3C-aluminum nitride(110) surface, 6.2 Å film; PBE+D3(BJ); IP: 5.73 eV [measured: AlN (P63mc): ionisation energy 9.5 eV (air-exposed epitaxial film, unchanged after sputter and anneal, synchrotron ARUPS)]
zirconia(100) surface [P4_2/nmc], 9.1 Å film; PBE; IP: 5.06 eV
antimony selenide [Pnma], 2D sheet, 1 layer; SevenNet-0+D3(BJ) (machine-learned potential); cleaving energy: 0.53 J m⁻²
titanium monosulfide(10-10) surface [P6_3/mmc], 11.1 Å film; PBE; electronic DOS in a window of about ±0.2 eV centered on the Fermi energy: 0.831 states/eV per atom
WTiSiGe [Pmm2], substitutional Mo impurity at the W site (MoW), 1 in 8; r2SCAN; electronic DOS in a window of about ±0.4 eV centered on the Fermi energy: 0.420 states/eV per atom
MgCd2Se3 [P6_3mc]; GLLB-SC; calculated VBM–CBM gap: 2.10 eV
BeZnSe2(110) surface [I-42d], 7.8 Å film; PBEsol+D3(BJ); CBM depth below vacuum: 3.27 eV
HfZrGe2O8 [Pm]; PBE; electron effective mass: 0.69 m_e
tantalum pentoxide [Cmmm], substitutional N impurity at the O site (NO) (site 1 of 3), 20% N; LDA; net spin magnetization integrated over the cell: 1 Bohr magnetons; maximum local spin moment: 0.764 Bohr magnetons
1T-germanium diiodide, 2D sheet, 1 layer; PBE0@PBE; IP: 6.65 eV
YPb2TaO6 [Amm2], neutral Pb vacancy defect (VPb), 30-atom cell; HSE06@PBE; calculated width of the largest electronic gap close to E_F: 2.752 eV; calculated gap between the highest occupied and lowest unoccupied levels: 1.547 eV
Nb3WS3Se4Te [Cm]; r²SCAN+D3(BJ); crystallographic density D_x: 6.462 g cm⁻³; mean nearest-neighbour (NN) spacing: 2.507 Å; cell length a: 26.34 Å; length of lattice vector b: 3.406 Å; c lattice constant: 5.889 Å; angle between the a and c axes of the conventional cell: 102.9 degrees
WMo2(110) surface [I4/mmm], 6.7 Å film; r2SCAN; mean nearest-neighbour (NN) spacing: 2.665 Å; slab thickness between the outermost nuclei: 4.345 Å; closest atom–atom distance: 2.650 Å
InCu3O2 [R-3m], substitutional Cl impurity at the O site (ClO), 1 in 8; PBEsol; electronic DOS in a window of about ±0.4 eV centered on the Fermi energy: 0.185 states/eV per atom
Sc2In2GaN5 [R3m], neutral N vacancy (site 2 of 5), 30-atom cell; LDA; mean radial shift ⟨Δr⟩ of the defect's first neighbours (negative if inward): 0.028 Å; largest host-atom relaxation distance: 0.106 Å
HfSeTe [P3m1], 2D sheet, 1 layer; LDA; electronic DOS in a window of about ±0.2 eV centered on the Fermi energy: 0.235 states/eV per atom